First-principles data

Within PBEsol ΔSCF on r2SCAN+rVV10 geometries, a C atom (in C4H8O; bonded to 3 H and C) of reacted butanal (inserted into a surface Si-O bond) on dried amorphous SiO2 substrate with exposed, strained silicon sites and 1.4 × 10¹⁴ free OH groups per cm² (areal coverage of 0.69 per square nanometer) (remark: its lab check passed, but had no case like this; one small patch, and a learned potential made the glass; the surface is metastable, as it has a lower form; other products may be lower) is found to have a C 1s core-electron binding energy (CEBE) from the adsorbate-free substrate's vacuum level on a scale anchored to one measured line of 290.24 eV.

Within r2SCAN+rVV10, the removal of one surface atom as SiI4(g) on Si0.5Ge0.5(100)-(2×1), initially with one H on each dimer atom, in which 3.3 H per nm² have been swapped for I (simulation cell with a 1.23 nm² cross-section parallel to the surface) (remark: not checked against measurements; an upper bound; one random arrangement of the alloy) is found to have an E_removal (easiest site found, any ligands from the surface) of 6.03 eV.

Within r²SCAN, a Zn atom (bonded to 3 O; to 4 O without the defect; 3.73 Å from the defect) at an O vacancy (charge +2; the missing O was bonded to 1 In, 1 Ga and 1 Zn; nearest metals Zn at 2.1 Å, In at 2.5 Å, Ga at 3.0 Å, Ga at 3.1 Å and Ga at 3.5 Å) in a-InGaZnO4 (cooling rate 270 K/ps) (remark: such values missed their lab check; a learned potential made the glass) is found to have an electric quadrupole interaction constant C_Q(⁶⁷Zn) of 42.5 MHz and a η (EFG) of 0.44.

Within PBEsol + Boltzmann transport with a constant mean free path, hexagonal BaTaSe3 in P6_3/mmc, #194 (structure optimized with r2SCAN) (remark: the same calculation in r2SCAN missed its lab check; without dispersion, so weakly bound layers or chains may lie too far apart; so anisotropic that a polycrystal's value can lie far from the mean) is found to have a low-field ordinary Hall constant at 295 K for a field applied along the a direction (positive if hole-like) of -7.74 ×10⁻¹⁰ m³/C, an initial slope dρ_H/dB of the ordinary Hall resistivity at 295 K for B ∥ c (negative if electron-like) of -32.5 ×10⁻¹⁰ m³/C and an ordinary RH at 295 K (low-field limit, directional average, negative if electron-like) of -16.0 ×10⁻¹⁰ m³/C.

Within r2SCAN+rVV10, the etch step F2(g) → F (on a further Si) + F (on the site's neighbour Si and a further Si), with the surface's Si-Si parted (the first reaction of F2 near the C-Si back bond of (*Si)2CF2; once the site has reacted with 1 F2; C in place of the reacting Si atom) on (2×1)-reconstructed Si(100) surface with each dimer atom capped by a single F (computational cell spanning 1.18 nm² in the surface plane) (remark: this method missed its lab check on barriers; another bond may react more easily; no saddle was found) is found to have a forward barrier from the starting geometry of the path of 0.00 eV.

Within harmonic transition-state theory on r2SCAN+rVV10//rev-vdW-DF2, the reaction MoCp2Cl* → MoCpCl* + (Cp)* on Mo(110) (remark: the same calculation in rev-vdW-DF2 missed its lab check on barriers; further bonds break past the saddle) is found to have a base-10 logarithm of the forward reaction rate constant in s⁻¹ at 200 °C of 6.8, a base-10 logarithm of the forward reaction rate constant in s⁻¹ at 300 °C of 8.0, a base-10 logarithm of the forward reaction rate constant in s⁻¹ at 400 °C of 8.8 and a log10(k_rev/s⁻¹) at 300 °C, per site at unit coverages of 3.8.

O_N in wurtzite indium mononitride in P6_3mc, #186 (q = +1, defect density 1×10²⁰ cm⁻³, RTA at 300 K, without phonon-carrier scattering) was studied in r2SCAN + T-matrix and Boltzmann transport (remark: this method missed its lab check on dopants that give free carriers; the defect's scattering is probably a little low), where its upper cutoff frequency for 50% of the cumulative phonon thermal conductivity equals 2.2 THz and its phonon mean free path ℓ at which the normalised accumulated κ is 50% equals 240 nm.

Within r²SCAN, a Zn atom (bonded to 5 O; 3.93 Å from the defect) at interstitial H (charge +1; as a hydroxyl; nearest metals Zn at 2.3 Å, Zn at 2.4 Å, Zn at 2.4 Å, In at 2.5 Å and Zn at 2.6 Å) in amorphous phase of In-Ga-Zn-O with 1:1:4 cation stoichiometry (remark: such values missed their lab check; a learned potential made the glass; includes a lasting rearrangement of the glass) is found to have an electric quadrupole interaction constant C_Q(⁶⁷Zn) of 19.0 MHz and a η (EFG) of 0.44.

Within r²SCAN, an In atom (bonded to 5 O; 2.95 Å from the defect) at interstitial H (charge -1; as H on metal; nearest metals In at 1.8 Å, In at 2.1 Å, In at 2.9 Å, In at 2.9 Å and In at 3.2 Å) in amorphous phase of In-Ga-Zn-O with 10:1:1 cation stoichiometry (remark: such values missed their lab check, which had only other elements; a learned potential made the glass; usually not the lowest form at this charge) is found to have a C_Q(¹¹⁵In) of 145 MHz and a η (EFG) of 0.86.

Within HSE06, Pca2₁ ZrO2 with 6.25% Ga on cation sites, compensated by vacancies on 1.56% of O sites (stress-free, one Zr30Ga2O63 SQS, monodomain, 1 = long axis, 3 = polarization direction with fluorite as the nonpolar reference) (remark: not checked against measurements) is found to have a piezoelectric constant e33 of -1.04 C m⁻², a piezoelectric constant e31 of -1.63 C m⁻², a piezoelectric constant e32 of -1.79 C m⁻², a piezoelectric constant e15 of -0.29 C m⁻² and a piezoelectric constant e24 of 0.90 C m⁻².

BCl3 adsorbed on Ru(0001), with a full layer of H in fcc hollows (coverage 0.99 per nm², intact) was studied in rev-vdW-DF2 (remark: not checked against measurements), where its Ead (negative values indicate attraction to the surface) equals -0.35 eV.

the MnP-type NiSi (110) twin boundary with Al in place of Ni (solute coverage 1.47 atoms/nm²) was studied in PBEsol + Landauer transport (remark: the same calculation in r2SCAN missed its lab check on pure metals' clean boundaries; may not be converged), where its solute contribution to the specific grain boundary resistance equals 0.010 fΩ m², its specific resistance (resistance × area) equals 1.15 fΩ m², its mean electron reflection probability equals 41.6 % and its Landauer G/A equals 0.3605 ×10¹⁵ S/m².

cubic Ir (iridium) in Fm-3m, #225 (one-dimensional strain normal to (111), laterally clamped) was studied in r²SCAN, where its true tensile stress at 1.2% strain equals 8.50 GPa, its true tensile stress at 3% strain equals 19.5 GPa and its true tensile stress at 6% strain equals 33.9 GPa.

Within r2SCAN+rVV10, wurtzite GaN with 8.33% Sc on the cation sublattice (0 GPa, one Ga44Sc4N48 quasirandom supercell, spatially uniform +P to −P switching through P6_3/mmc) (remark: not checked against measurements) is found to have a ferroelectric switching energy barrier of 410.6 meV per formula unit and an end-point energy difference of the switching path (final minus initial) at fixed dopant arrangement of 0.0 meV per formula unit.

Within HSE06, Y on Hf's site in HfO2 in Pca21 (net spin 1 μB at charge 0 and 0 μB at charge -1) (remark: the same atoms are lower as another defect; such barriers missed their lab check, and real ones can be far lower) is found to have a classical activation energy for electron capture at charge 0, from the CC diagram of 2.14 eV.

a substitutional Ru atom in the top layer of Pd(100) was studied in RPBE on rescaled rev-vdW-DF2 geometries (remark: the same calculation in rev-vdW-DF2 missed its lab check on pure metals; magnetic, but relaxed without spin), where its E_f(Ru_Pd) with respect to solid Ru and Pd equals 1.09 eV and its segregation energy E_seg with respect to the same type of site at a depth of 3.9 Å (negative if this site is favoured) equals 0.60 eV.